DFT results

1. rutile TiO2 with 2 La for Ti and 1 W for Ti in 8 formula units, lowest arrangement found, stress-free, space group P1: DD-PBE0 on r2SCAN+rVV10 geometries (remark: not checked against measurements; the rutile cell is partly reconstructed) calculated band gap 4.55 eV
2. IGZO [P2/m], Zn antisite on the Ga site, Ga and Zn ordered in rows, charge +1, spin 1, about Cs symmetry, nucleus: O with 2 Ga at 1.91 to 2.15 Å and 2 Zn at 1.97 to 2.01 Å, 2.61 Å from the atom with the most spin, mean of 2 alike: hybrid DFT (HSE06) a_iso(¹⁷O) -7.18 MHz, A_dip(¹⁷O) (A∥ = A_iso + 2A_dip) -7.26 MHz, integrated spin magnetization in the atom's Voronoi volume 0.082 electrons, s-projected spin magnetization within the atom's PAW sphere 0.002 electrons, p-orbital spin population in the atom's PAW sphere 0.075 electrons
3. transition state of the gas-phase reaction MoO2Br2 + B(OH)(OSiH3)2 → MoO2(OB(OSiH3)2)Br + HBr, singlet path; second reactant: a molecular model of boron's hydroxyl; surface modeled: silica: ωB97X-D3(BJ) (remark: another of the model's groups binds in the highest saddle, which may lie too low) breaking Mo–Br bond length 2.92 Å, Mayer bond order (MBO) of the Mo–Br bond being broken 0.48, breaking H–O bond length 1.31 Å, Mayer bond order (MBO) of the H–O bond being broken 0.29, r_Mo–O (forming bond) 2.08 Å, forming-bond Mo-O Mayer BO 0.53
4. anatase TiO2 supercell of 8 formula units with 1 Al and 1 Sb substituting for Ti, most stable of the configurations tested, unstressed P-42m structure, axes as in ideal anatase with a ≤ b: PBEsol on r2SCAN+rVV10 geometries (remark: not checked against measurements) mean Born effective charge Z*aa of Ti 6.41 e, average Born dynamical charge of Ti along b 6.41 e, average dynamical effective charge of titanium in the c direction 5.22 e, mean Born effective charge Z*aa of Al 3.27 e, average Born dynamical charge of Al along b 3.27 e, average dynamical effective charge of aluminum in the c direction 3.66 e
5. C-doped Σ5 (210)[001] symmetric tilt grain boundary in fcc Ir, solute concentration per unit boundary area: 1.21 nm⁻²: RPBE (remark: the same calculation in r2SCAN missed its lab check) lowest segregation energy E_seg,min with respect to the most stable solute site in bulk Ir (negative if bound) -1.52 eV
6. amorphous Al2O3 with 7.2×10¹⁴ OH/cm², reaction O-[C4H12NSi]* + MoOCl4 → O-MoCl4(O[C4H12NSi])* at a full inhibitor layer of bis(dimethylamino)dimethylsilane (bound by SiMe2(NMe2)2 + H* → SiC4H12N* + C2H7N; 1.8 per nm²), cell footprint 1.11 nm²: r2SCAN+rVV10 (remark: not checked against measurements; from a constrained structure, not a true saddle; one patch of a glass that a learned potential made; the slab has a lower form) ETS relative to the separated reactants 0.76 eV, reaction barrier from the adsorbed state 1.50 eV
7. Si–O bond cleavage in Si(OH)3-OSiH3 (a cluster model of SiO2) by HF2⁻ in aqueous solution, no further explicit waters, etchant at 1 mol/L, associative path: ωB97M-V/C-PCM//B3LYP-D4 (remark: this method missed its lab check; with so few waters the separated reactants lie too high, so the etchant seems too reactive) relative Gibbs energy of the pre-reactive complex (25 °C, separated reactants as zero) -7.3 kJ mol⁻¹, G(TS1) − G(separated reactants) for Si–F formation at 25 °C 26.8 kJ mol⁻¹, G_rel of the intermediate (adduct, 25 °C, separated reactants as reference) 13.9 kJ mol⁻¹, Gibbs free energy of TS2 (Si–O bond cleavage with H transfer) relative to the separated reactants at 25 °C 31.1 kJ mol⁻¹, free energy of the product complex with respect to the isolated reactants at 25 °C -9.7 kJ mol⁻¹
8. gas-phase dissociation ZrH(NHMe)3⁻ → ZrH(NHMe)2⁻ + NHMe: ωB97M-V//ωB97X-D3(BJ) (remark: not checked against measurements; the ion is at best metastable) dissociation energy D_0 3.63 eV
9. anatase TiO2 with 1 Ga for Ti and 1 V for Ti in 8 formula units, lowest arrangement found, stress-free, space group P-42m, the ideal anatase cell's axes a ≤ b: DFT (LDA) (remark: not checked against measurements) a-axis lattice constant 3.715 Å, unit cell parameter b 3.715 Å, c 9.540 Å, formula-unit volume 32.91 Å^3
10. formation of cyclo[CCCH(O)CHCH]* and H* from cyclo[CCHCH(O)CHCH]* on the Mo(321) facet: r2SCAN+rVV10//rev-vdW-DF2 (remark: the same calculation in rev-vdW-DF2 missed its lab check) activation energy (Ea) relative to the adsorbed reactant state 0.32 eV
11. H interstitial in 2:2:1 (In:Ga:Zn) amorphous In-Ga-Zn oxide, mean of the values at the individual sites: DFT (r2SCAN) (remark: a learned potential made the glass; not checked against measurements; the RPA puts such levels lower in energy) +1/-1 charge-state transition level measured downward from the CBM (non-hydride configurations excluded at -1) -1.10 eV
12. gas-phase dissociation HMe-amd⁺ → CH3NHC(CH3)NCH2⁺ + H, parent molecule: N,N'-dimethylacetamidine: ωB97M-V//ωB97X-D3(BJ) (remark: not checked against measurements) dissociation energy D_0 1.43 eV
13. 4H-SiC [P63mc], B on C's site next to B on C's site, 4H polytype, charge +1, spin 1/2, on the quasi-cubic site of C and the quasi-cubic site of C, about C1 symmetry, nucleus: B with 4 Si at 1.94 to 2.12 Å, part of the defect, 2.68 Å from the atom with the most spin: r2SCAN on HSE06 geometries (remark: probably depends on the cell's size; in a test radical the isotropic part was over 25% off the all-electron value) a_iso(¹¹B) 13.9 MHz, axial part b of the boron-11 hyperfine tensor (where A∥ = a + 2b) 6.96 MHz
14. single Cu adatom on Cu(110) at +3% biaxial strain: r2SCAN+rVV10 distance to the closest Cu atom at the transition state for the easiest surface hop 2.31 Å, transition-state height above the clean surface's topmost atom, for the lowest-barrier hop 1.05 Å, Bader charge at the saddle point of the lowest-barrier hop 0.00 e, abs(ms) of the adatom from Hirshfeld partitioning, saddle point of the lowest-barrier hop 0.00 μ_B
15. fourth transition state in the aqueous cleavage of the Si-N bond of Si(NHSiH3)(NH2)2-NH2 (a cluster model of silicon nitride) by H3PO4, 3 further explicit waters, etchant at 1 mol/L, associative path; at this point: Si-O forms: B3LYP-D4/C-PCM silicon–nitrogen separation along the bond to the leaving group 1.926 Å, imag. freq. (abs. value) 80 cm⁻¹, length of the partially formed Si-O bond 2.847 Å, attack angle relative to the bond to the leaving group 80 °
16. gaseous GaCl2(NMe3)⁺, singlet, cation of: dichloro(trimethylamine)gallium: ωB97X-D3(BJ) ZPVE 3.471 eV
17. the aqueous cleavage of the Si-H bond of Si(GeH3)(SiH3)2-H (a cluster model of SiGe) by HF2⁻, 3 further explicit waters, etchant at 1 mol/L, direct path with no adduct: PBE0-D3(BJ)/SMD//B3LYP-D4 (remark: this method missed its lab check; the change with temperature is unreliable) log10(k_Eyring/s⁻¹) per bond at 80 °C with 1 mol/L etchant -1.6
18. orthorhombic-phase (100) Hf0.5Zr0.5O2 on top of a-SiO2, mean line of the regular O atoms inside the amorphous SiO2 in a stack: PBEsol ΔSCF on HSE06 geometries (remark: one small model of the interface; the alloy is an ordered stand-in; includes this model's interface dipole) core-level O 1s binding energy (from the valence band maximum of orthorhombic Hf0.5Zr0.5O2, calibrated to one measured line) 530.24 eV
19. SiOCH, modeled as methylated amorphous SiO2 with 2.8 Si-CH3 and 1.4 OH per nm², reaction O-[C4H12NSi]* + HfCl4 → O-HfCl3* + [C4H12NSi]Cl at a full inhibitor layer of bis(dimethylamino)dimethylsilane (bound by SiMe2(NMe2)2 + H* → SiC4H12N* + C2H7N; 0.7 per nm²), cell footprint 1.45 nm²: ωB97M-V//r2SCAN+rVV10 (remark: not checked against measurements; one patch of a glass that a learned potential made; the slab may have a lower form) ETS relative to the separated reactants 1.18 eV, reaction barrier from the adsorbed state 1.72 eV, ΔEr for forming the adsorbed products from the non-interacting reactants -0.72 eV, overall reaction energy, separated reactants to separated products 0.16 eV
20. Si(100)-(2×1), with one H on each dimer atom, band of the Si-Si stretch of Si bonded to three C and Si (mixed with the motion of the slab's own bonds; one mode per cell) at the reacting site after the step Si-H* + SiMe3(NMe2) → Si-SiMe3* + HNMe2, 1.2 nm² cell: DFT (PBEsol) (remark: the product may have lower forms) d_avg of the bonds involved in the stretching mode 2.382 Å
21. bare TiN(100), reaction Ru(chd)(CO)3 → C9H7O3Ru* + H* (by C-H scission, on the surface's metal atoms; Ru(chd)(CO)3 = tricarbonyl(1,3-cyclohexadiene)ruthenium), 1.16 nm² cell, gas at 10 Pa: transition-state theory on rev-vdW-DF2//r2SCAN+rVV10 (remark: this method missed its lab check on sticking probabilities; a higher saddle may lie on the way; assumes that the H is carried off) log10 of net reaction events per site per second at 150 °C, disregarding competing reactions -2.3, log10 of net reaction events per site per second at 250 °C, disregarding competing reactions -2.2, log10 of net reaction events per site per second at 350 °C, disregarding competing reactions -2.1, log10 of net reaction events per site per second at 450 °C, disregarding competing reactions -2.0
22. wurtzite gallium nitride, Ga-site W, spin magnetic moments of 0 and 1 μB in charge states +3 and +2, respectively: HSE06 + one-dimensional multiphonon theory (remark: from an extrapolated curve; other routes probably dominate; depends on where the coupling is taken; such values missed their lab check badly, and real capture can be far faster) electron-capture cross section of the +3 charge state at room temperature, direct multiphonon process 2.7e-19 cm², electron-capture cross section of the +3 charge state at 150 K, direct multiphonon process 1.7e-19 cm², electron-capture cross section of the +3 charge state at 450 K, direct multiphonon process 7.1e-19 cm², electron capture coefficient Cn at room temperature by direct multiphonon capture, initial charge state +3 7e-12 cm³/s, local Arrhenius activation energy of the electron-capture cross-section σn at about 300 K, trap charge +3 before capture 0.05 eV
23. abstraction TiI4(g) + H(g) → TiI3(g) + HI(g): ωB97X-D3(BJ) entropy of activation at 298 K and 1 bar (doublet pathway, from separated reactants) -79.6 J/(mol K), ZPVE term in the enthalpy barrier for the doublet channel with respect to infinitely separated reactants 2.4 kJ mol⁻¹
24. zinc-blende SiGe [F-43m], vacancy of Si, an ordered alloy, charge -3, spin 1/2, about C2v symmetry, nucleus: Ge with 4 Si at 2.41 to 2.43 Å, 4.18 Å from the atom with the most spin, mean of 2 alike: hybrid DFT (HSE06) integrated spin magnetization in the atom's Voronoi volume 0.030 electrons, s-projected spin magnetization within the atom's PAW sphere 0.003 electrons, p-orbital spin population in the atom's PAW sphere 0.015 electrons, atomic d spin population ρd (PAW sphere) 0.001 electrons
25. clean (110) face of TiO2 in the rutile structure, adsorbed product of the step Hf(NMe2)4 → Hf(NMe2)3* + NMe2*, surface coverage 0.87 nm⁻²: r2SCAN on r2SCAN+rVV10 geometries (remark: the product may have lower forms) adsorbate-induced VL shift vs. the surface before adsorption -1.48 eV
26. dissociation of an isolated NiOI molecule into NiI and O⁻ upon capture of a free electron: B2GP-PLYP-D3(BJ)//ωB97X-D3(BJ) (remark: not checked against measurements) thermochemical reaction threshold ΔE(0 K) 0.96 eV
27. the reaction cyclo[CH2CH2CH2CHCH]* → cyclo[CH2CH2CHCHCH]* + H* on Ru(10-15): rev-vdW-DF2 length of the breaking C-H bond in the transition state 1.44 Å, absolute value of the transition-state imaginary frequency, frozen slab 785 cm⁻¹, Bader charge on the adsorbate in the transition state (net) -0.24 e, zero-point energy correction to the forward activation energy -0.12 eV
28. a single Al adatom on bare ZrN(100), unreacted with the surface: DFT (PBEsol) (remark: the same calculation in r2SCAN+rVV10 missed its lab check) binding energy relative to the free atom (positive = bound) 3.37 eV
29. initially bare Ge(100), with buckled dimers (p(2×2)), after adsorbing 6.3 F per nm², removal of one surface atom as GeF(g), 1.28 nm² cell: r2SCAN+rVV10 (remark: not checked against measurements; an upper bound) E_rem, lowest value among the sites found, any ligands sourced from the surface 4.34 eV
30. added Rb atom in a-Si3N4, q = +1 e, averaged over the simulation cells: r2SCAN+rVV10 on r2SCAN geometries (remark: not checked against measurements; a learned potential made the glass; the guest binds to a flaw of the glass in some cells; a lower path may be missing) ΔE‡ for 10 Å migration from the lowest-energy site 7.03 eV
31. the gas-phase reaction TeMe(NMe2) → TeMe + NMe2: PBE0-D3(BJ) (remark: not checked against measurements; spin-orbit coupling is treated only roughly) bond dissociation enthalpy (BDE) at 298 K 161.5 kJ mol⁻¹, reaction entropy change at 298 K, 1 bar 172 J/(mol K)
32. wurtzite GaN alloyed with Y at 4.17% of the cation sites, fully relaxed Ga46Y2N48 supercell, one special quasi-random structure: r2SCAN+rVV10 (remark: not checked against measurements) κ⊥ (static, perpendicular to c, fixed strain) 9.84, ε∥(0) for E ∥ c at fixed strain 10.96